First-principles data

According to r2SCAN, KP2N3F2 [P31m] has an average volume per atom of 13.6 A^3/atom.